Calculated properties

Calculations on tetragonal MgGeP2 (I-42d) (shear strain of +2.25% between the [100] and [001] directions) with r²SCAN yield a lowest optical phonon at the zone centre (negative if imaginary) of 114.8 cm⁻¹.
Calculations on K2BaMo2O8 (R-3m) (+1% uniaxial strain along [1-100]) with BEEF-vdW yield a calculated smallest direct gap of 4.632 eV.
With MACE-MPA-0 (machine-learned potential), we obtain for zircon-type ScVO4 (I41/amd) (at 4 GPa) a lowest optical phonon at the zone centre (negative if imaginary) of 109.0 cm⁻¹.
Calculations on tetragonal TiCu2Si (P4/mmm) with r2SCAN+rVV10 yield a volume of 12.9 Å³/atom.
Calculations on rhombohedral Cu2Ge2STe3 (R3m) with optB88-vdW (remark: doubtful: it includes the strain energy of another functional's geometry) yield a formation energy of -0.05 eV/atom.
With GGA-PBEsol, we obtain for rhombohedral PdSnF6 (R-3) (remark: without LO-TO splitting) a highest zone-center phonon frequency of 509 cm-1.
With r²SCAN, we obtain for D022 TaPt3 (I4/mmm) (on the lattice of VPt3) a calculated band gap of 0.00 eV.
Calculations on WPd3 (I4/mmm) (+2% uniaxial strain along [110]) with r²SCAN yield a lattice constant a of 3.882 Å, a lattice constant c of 7.899 Å, a density of 14.04 g/cm³, a mean distance to the nearest neighbour of 2.714 Å, a shortest distance from Pd to its first shell of neighbours of 2.714 Å and a longest distance from Pd to its first shell of neighbours of 2.775 Å.
Calculations on tetragonal Ag2MgSiTe4 (I-42m) with GGA-PBEsol yield a hole mass (harmonic mean over directions) of 0.197 m_e, a shear modulus (Hill average) of 13.90 GPa, a Young's modulus (Hill average) of 37.91 GPa, an elastic constant C11 of 58.85 GPa and an elastic constant C12 of 41.57 GPa.
With GGA-PBEsol, we obtain for tetragonal KMgBi (P4/nmm) (pressure: 8 GPa) a lowest optical phonon at the zone centre (negative if imaginary) of 59.44 cm⁻¹.
With SevenNet-0 (machine-learned potential), we obtain for hexagonal SrCu3Ag2 (P6/mmm) a volume of 18.8 Å³/atom.
Calculations on triclinic LiSn2Br5 (P1) with GGA-PBEsol yield a formation energy of -1.06 eV/atom.